Q: What does rev-vdW-DF2 give for Ru(10-11) with adsorbed CH3CH2CH2CH3 (remark: this method missed its lab check on binding energies)?
A: The harmonic ΔG_ads at 200 °C, 10 Pa is 0.53 eV, the harmonic ΔG_ads at 300 °C, 10 Pa is 0.76 eV and the harmonic ΔG_ads at 400 °C, 10 Pa is 0.99 eV.

Q: What does RPBE//rev-vdW-DF2 give for SiBr2I2* on Si-terminated t-MoSi2(112) (remark: the same calculation in rev-vdW-DF2 missed its lab check on binding energies; an adsorbate has partly split)?
A: The harmonic ΔG_ads at 200 °C, 10 Pa is 0.69 eV, the harmonic ΔG_ads at 300 °C, 10 Pa is 0.94 eV and the harmonic ΔG_ads at 400 °C, 10 Pa is 1.19 eV.

Task: estimate the RPBE//rev-vdW-DF2 result for Mo(110) with adsorbed SiH4 (remark: the same calculation in rev-vdW-DF2 missed its lab check on binding energies; some starts fell apart, so it may be short-lived).
Answer: harmonic ΔG_ads at 200 °C, 10 Pa -0.73 eV, harmonic ΔG_ads at 300 °C, 10 Pa -0.49 eV and harmonic ΔG_ads at 400 °C, 10 Pa -0.26 eV

Task: estimate the RPBE//rev-vdW-DF2 result for atomic Zn adsorbate/Rh(111) system (remark: the same calculation in rev-vdW-DF2 missed its lab check on binding energies).
Answer: harmonic ΔG_ads at 200 °C, 10 Pa -0.24 eV, harmonic ΔG_ads at 300 °C, 10 Pa -0.04 eV and harmonic ΔG_ads at 400 °C, 10 Pa 0.16 eV

Task: estimate the optB88-vdW//rev-vdW-DF2 result for SiF3CH3 on Ni-terminated δ-Ni2Si(100), indexed with b < a < c (remark: the same calculation in rev-vdW-DF2 missed its lab check on binding energies).
Answer: harmonic ΔG_ads at 200 °C, 10 Pa 0.66 eV, harmonic ΔG_ads at 300 °C, 10 Pa 0.89 eV and harmonic ΔG_ads at 400 °C, 10 Pa 1.11 eV

Task: estimate the optB88-vdW//rev-vdW-DF2 result for AlH2(EtCp) adsorbed on Al/Co-terminated CoAl(110) (remark: the same calculation in rev-vdW-DF2 missed its lab check on binding energies; some starts fell apart, so it may be short-lived).
Answer: harmonic ΔG_ads at 200 °C, 10 Pa -2.13 eV, harmonic ΔG_ads at 300 °C, 10 Pa -1.80 eV and harmonic ΔG_ads at 400 °C, 10 Pa -1.48 eV

Q: What does r2SCAN+rVV10//rev-vdW-DF2 give for SiBr2 adspecies on the Si termination of Mo3Si(110) (remark: the same calculation in rev-vdW-DF2 missed its lab check on binding energies; some starts fell apart, so it may be short-lived)?
A: The harmonic ΔG_ads at 200 °C, 10 Pa is -1.45 eV, the harmonic ΔG_ads at 300 °C, 10 Pa is -1.18 eV and the harmonic ΔG_ads at 400 °C, 10 Pa is -0.92 eV.

Task: estimate the rev-vdW-DF2 result for Al(Me-amd)I2 adsorbed on Al/Ir-terminated IrAl(110) (Me-amd: N,N'-dimethylacetamidinate) (remark: this method missed its lab check on binding energies; an adsorbate has partly split; some starts fell apart, so it may be short-lived).
Answer: harmonic ΔG_ads at 200 °C, 10 Pa -0.86 eV, harmonic ΔG_ads at 300 °C, 10 Pa -0.51 eV and harmonic ΔG_ads at 400 °C, 10 Pa -0.16 eV

Q: What does r2SCAN+rVV10//rev-vdW-DF2 give for PF3 adspecies on the Si termination of NiSi2(111) (remark: the same calculation in rev-vdW-DF2 missed its lab check on binding energies)?
A: The harmonic ΔG_ads at 200 °C, 10 Pa is 0.80 eV, the harmonic ΔG_ads at 300 °C, 10 Pa is 1.03 eV and the harmonic ΔG_ads at 400 °C, 10 Pa is 1.25 eV.

Q: What does r2SCAN+rVV10//rev-vdW-DF2 give for W(110) with adsorbed CH3OH (remark: the same calculation in rev-vdW-DF2 missed its lab check on binding energies)?
A: The harmonic ΔG_ads at 200 °C, 10 Pa is 0.14 eV, the harmonic ΔG_ads at 300 °C, 10 Pa is 0.37 eV and the harmonic ΔG_ads at 400 °C, 10 Pa is 0.60 eV.

Task: estimate the RPBE//rev-vdW-DF2 result for NiCp(NO) adsorbed on Al/Ni-terminated NiAl(110) (remark: the same calculation in rev-vdW-DF2 missed its lab check on binding energies).
Answer: harmonic ΔG_ads at 200 °C, 10 Pa 0.76 eV, harmonic ΔG_ads at 300 °C, 10 Pa 1.04 eV and harmonic ΔG_ads at 400 °C, 10 Pa 1.31 eV

Task: estimate the rev-vdW-DF2 result for cyclo[C(CH2CH3)CH2CH2CH2CH] adsorbate on the Si-terminated (111) surface of CoSi2 (remark: this method missed its lab check on binding energies).
Answer: harmonic ΔG_ads at 200 °C, 10 Pa 0.55 eV, harmonic ΔG_ads at 300 °C, 10 Pa 0.80 eV and harmonic ΔG_ads at 400 °C, 10 Pa 1.06 eV

Task: estimate the r2SCAN+rVV10//rev-vdW-DF2 result for HCl on the Si-terminated C49-TiSi2(021) surface (a < c < b) (remark: the same calculation in rev-vdW-DF2 missed its lab check on binding energies).
Answer: harmonic ΔG_ads at 200 °C, 10 Pa 0.73 eV, harmonic ΔG_ads at 300 °C, 10 Pa 0.93 eV and harmonic ΔG_ads at 400 °C, 10 Pa 1.12 eV

Task: estimate the r2SCAN+rVV10//rev-vdW-DF2 result for the acetylacetonate species AlH2(acac) adsorbed on the (111) face of copper (acac: acetylacetonate) (remark: the same calculation in rev-vdW-DF2 missed its lab check on binding energies; some starts fell apart, so it may be short-lived).
Answer: harmonic ΔG_ads at 200 °C, 10 Pa -0.57 eV, harmonic ΔG_ads at 300 °C, 10 Pa -0.29 eV and harmonic ΔG_ads at 400 °C, 10 Pa -0.02 eV

Q: What does rev-vdW-DF2 give for Al(CH3)3 adspecies on the Al termination of Al3Ti(110) (remark: this method missed its lab check on binding energies; some starts fell apart, so it may be short-lived)?
A: The harmonic ΔG_ads at 200 °C, 10 Pa is 0.45 eV, the harmonic ΔG_ads at 300 °C, 10 Pa is 0.73 eV and the harmonic ΔG_ads at 400 °C, 10 Pa is 1.01 eV.

Q: What does rev-vdW-DF2 give for ScCp3 adsorbed on Al/Sc-terminated Al3Sc(111) (remark: this method missed its lab check on binding energies)?
A: The harmonic ΔG_ads at 200 °C, 10 Pa is -0.11 eV, the harmonic ΔG_ads at 300 °C, 10 Pa is 0.16 eV and the harmonic ΔG_ads at 400 °C, 10 Pa is 0.44 eV.

Q: What does rev-vdW-DF2 give for Ir(111) with adsorbed (CH3)2NNH2 (remark: this method missed its lab check on binding energies)?
A: The harmonic ΔG_ads at 200 °C, 10 Pa is -0.41 eV, the harmonic ΔG_ads at 300 °C, 10 Pa is -0.13 eV and the harmonic ΔG_ads at 400 °C, 10 Pa is 0.15 eV.

Q: What does RPBE//rev-vdW-DF2 give for TiBr3 adsorbed on the Al-terminated (110) surface of γ-TiAl (remark: the same calculation in rev-vdW-DF2 missed its lab check on binding energies; may include the slab's own magnetism)?
A: The harmonic ΔG_ads at 200 °C, 10 Pa is -0.40 eV, the harmonic ΔG_ads at 300 °C, 10 Pa is -0.12 eV and the harmonic ΔG_ads at 400 °C, 10 Pa is 0.15 eV.

Task: estimate the optB88-vdW//rev-vdW-DF2 result for CO2 adsorbed on RhSi(011) (MnP type, b < a < c setting) with Si termination (remark: the same calculation in rev-vdW-DF2 missed its lab check on binding energies).
Answer: harmonic ΔG_ads at 200 °C, 10 Pa 0.39 eV, harmonic ΔG_ads at 300 °C, 10 Pa 0.63 eV and harmonic ΔG_ads at 400 °C, 10 Pa 0.87 eV

Q: What does rev-vdW-DF2 give for cyclopentadiene adsorbed on N/Ti-terminated TiN(100) (remark: this method missed its lab check on binding energies)?
A: The harmonic ΔG_ads at 200 °C, 10 Pa is 0.53 eV, the harmonic ΔG_ads at 300 °C, 10 Pa is 0.77 eV and the harmonic ΔG_ads at 400 °C, 10 Pa is 1.01 eV.

Q: What does r2SCAN+rVV10//rev-vdW-DF2 give for SiCl2F2 on the Ni/Si-terminated (111) surface of NiSi (remark: the same calculation in rev-vdW-DF2 missed its lab check on binding energies)?
A: The harmonic ΔG_ads at 200 °C, 10 Pa is 0.83 eV, the harmonic ΔG_ads at 300 °C, 10 Pa is 1.07 eV and the harmonic ΔG_ads at 400 °C, 10 Pa is 1.30 eV.

Task: estimate the r2SCAN+rVV10//rev-vdW-DF2 result for SiH3Cl adspecies on the Si termination of TaSi2(10-12) (remark: the same calculation in rev-vdW-DF2 missed its lab check on binding energies).
Answer: harmonic ΔG_ads at 200 °C, 10 Pa 0.19 eV, harmonic ΔG_ads at 300 °C, 10 Pa 0.44 eV and harmonic ΔG_ads at 400 °C, 10 Pa 0.70 eV

Task: estimate the r2SCAN+rVV10//rev-vdW-DF2 result for CH3CHNCH3 adsorption on Ru/Si-terminated CsCl-type RuSi(110) (remark: the same calculation in rev-vdW-DF2 missed its lab check on binding energies).
Answer: harmonic ΔG_ads at 200 °C, 10 Pa 0.05 eV, harmonic ΔG_ads at 300 °C, 10 Pa 0.30 eV and harmonic ΔG_ads at 400 °C, 10 Pa 0.54 eV

Task: estimate the RPBE//rev-vdW-DF2 result for ZrI4 adsorbed on Si-terminated ZrSi2(021) (axes c < a < b) (remark: the same calculation in rev-vdW-DF2 missed its lab check on binding energies; some starts fell apart, so it may be short-lived).
Answer: harmonic ΔG_ads at 200 °C, 10 Pa 0.78 eV, harmonic ΔG_ads at 300 °C, 10 Pa 1.06 eV and harmonic ΔG_ads at 400 °C, 10 Pa 1.33 eV

Q: What does optB88-vdW//rev-vdW-DF2 give for Ni(111) with adsorbed AlCl (remark: the same calculation in rev-vdW-DF2 missed its lab check on binding energies)?
A: The harmonic ΔG_ads at 200 °C, 10 Pa is -1.74 eV, the harmonic ΔG_ads at 300 °C, 10 Pa is -1.51 eV and the harmonic ΔG_ads at 400 °C, 10 Pa is -1.28 eV.

Task: estimate the r2SCAN+rVV10//rev-vdW-DF2 result for C2H2 adsorbed on Co/Si-terminated CoSi(100) (remark: the same calculation in rev-vdW-DF2 missed its lab check on binding energies; the slab's lower magnetic state isn't used).
Answer: harmonic ΔG_ads at 200 °C, 10 Pa -0.97 eV, harmonic ΔG_ads at 300 °C, 10 Pa -0.71 eV and harmonic ΔG_ads at 400 °C, 10 Pa -0.45 eV

Q: What does optB88-vdW//rev-vdW-DF2 give for CO2 adsorbed on Si-terminated tetragonal WSi2(112) (remark: the same calculation in rev-vdW-DF2 missed its lab check on binding energies)?
A: The harmonic ΔG_ads at 200 °C, 10 Pa is 0.25 eV, the harmonic ΔG_ads at 300 °C, 10 Pa is 0.50 eV and the harmonic ΔG_ads at 400 °C, 10 Pa is 0.75 eV.

Task: estimate the r2SCAN+rVV10//rev-vdW-DF2 result for Mo(N(CH3)2)4 adsorbed on Mo/N-terminated β-Mo2N(001) (remark: the same calculation in rev-vdW-DF2 missed its lab check on binding energies; may include the slab's own magnetism).
Answer: harmonic ΔG_ads at 200 °C, 10 Pa -3.03 eV, harmonic ΔG_ads at 300 °C, 10 Pa -2.65 eV and harmonic ΔG_ads at 400 °C, 10 Pa -2.27 eV

Task: estimate the optB88-vdW//rev-vdW-DF2 result for HI on Al-terminated θ-CuAl2(001) (remark: the same calculation in rev-vdW-DF2 missed its lab check on binding energies; some starts fell apart, so it may be short-lived).
Answer: harmonic ΔG_ads at 200 °C, 10 Pa 0.68 eV, harmonic ΔG_ads at 300 °C, 10 Pa 0.89 eV and harmonic ΔG_ads at 400 °C, 10 Pa 1.10 eV

Task: estimate the rev-vdW-DF2 result for H2 adsorbed on Si-terminated HfSi(210) (axes b < c < a) (remark: this method missed its lab check on binding energies).
Answer: harmonic ΔG_ads at 200 °C, 10 Pa 0.59 eV, harmonic ΔG_ads at 300 °C, 10 Pa 0.78 eV and harmonic ΔG_ads at 400 °C, 10 Pa 0.97 eV

Task: estimate the rev-vdW-DF2 result for HN(CH3)2 adspecies on the Si termination of Mo5Si3(110) (remark: this method missed its lab check on binding energies).
Answer: harmonic ΔG_ads at 200 °C, 10 Pa 0.23 eV, harmonic ΔG_ads at 300 °C, 10 Pa 0.49 eV and harmonic ΔG_ads at 400 °C, 10 Pa 0.75 eV